single Ru adatom on Cu(100) with 0.25 ML Cr substituted into the top layer by transition-state theory on RPBE with PBEsol's prefactor (remark: not checked against measurements; functionals disagree on its spin; the added element's arrangement is assumed; the prefactor is assumed, and may be tenfold off) -> atomic exchange rate per path, adatom with surface atom, at 25 °C 0.38 s⁻¹, atomic exchange rate per path, adatom with surface atom, at 100 °C 160 s⁻¹, atomic exchange rate per path, adatom with surface atom, at 250 °C 160000 s⁻¹, atomic exchange rate per path, adatom with surface atom, at 400 °C 7.1e+06 s⁻¹